DFT results

crystal, method, remark, "log10(k1/s⁻¹), forward step, T = 200 °C", "log10(k1/s⁻¹), forward step, T = 300 °C", "log10(k1/s⁻¹), forward step, T = 400 °C", "log10 kb (s⁻¹ per site, unit coverages) at 300 °C"
dissociation of adsorbed CH₂N into HCN* and H* on Si-terminated NiSi₂(111), harmonic transition-state theory on rev-vdW-DF2, "this method missed its lab check on barriers; the barrier may be too low, as DFT didn't follow the whole path", 1.3, 3.4, 4.8, 7.9